First-principles data

We ran HSE06 on Zn3Au2Pt (space group P4/mmm, no. 123) (cell parameters taken from NiAu2Zn3) (remark: without LO-TO splitting) and found that its highest zone-center phonon frequency is 200 cm-1.
We ran HSE06 on BiAlO3 (space group C2/m, no. 12) (remark: without LO-TO splitting) and found that its highest zone-center phonon frequency is 662 cm-1.